{"formula": "cubic Y2O3", "case": "N substitutional on O (NO), charge 0, spin 1/2, about C1 symmetry, nucleus: O with 4 Y at 2.26 to 2.32 Å, 2.94 Å from the atom with the most spin", "xc": "PBEsol on HSE06 geometries", "isotropic hyperfine parameter a for ¹⁷O [MHz]": -3.00, "anisotropic ¹⁷O hyperfine coupling constant b (A∥ = a + 2b) [MHz]": -5.10, "¹⁷O quadrupole coupling constant [MHz]": -0.93, "integrated spin magnetization in the atom's Voronoi volume [electrons]": 0.032}
{"formula": "the gas-phase reaction Sn(nBu)Cl3 → SnHCl3 + C4H8", "case": "C4H8: 1-butene", "xc": "transition-state theory on ωB97M(2)//PBE0-D3(BJ)", "remark": "not checked against measurements", "log10 k∞ (s⁻¹) at 200 °C": -19.2, "log10 k∞ (s⁻¹) at 300 °C": -13.5, "log10 k∞ (s⁻¹) at 400 °C": -9.5}
{"formula": "Al(111) whose terrace holds 8.2 H atoms per nm²", "case": "etch step *AlH + *H → AlH2(g) (the Al is an adatom, and takes H from the terrace), simulation cell with a 1.10 nm² cross-section parallel to the surface", "xc": "rev-vdW-DF2//r2SCAN+rVV10", "remark": "not checked against measurements; the open-shell product is less sure", "effective activation energy E_a,eff (largest uphill climb from any state to a later one, desorption included) [eV]": 1.90}
{"formula": "NH3 + bare rutile TiO2(110) system", "case": "non-dissociative adsorption, θ = 0.87 nm⁻²", "xc": "RPBE-D3//r2SCAN+rVV10", "remark": "depends on the slab's thickness", "ΔE_ads (negative means binding) [eV]": -1.24}